[PBEsol] Na3NbS2Se2 [Fmm2], neutral Se-on-Nb antisite, 32-atom cell, from the pure elements: defect formation energy = 3.90 eV
[LDA] Pt5S4Se3Te3 [#1], v_Pt^{0} defect (next to 2 S, 2 Se and 2 Te), pure-element reservoirs, 30-atom supercell (remark: doubtful: it includes the strain energy of another functional's geometry): defect formation energy = 2.00 eV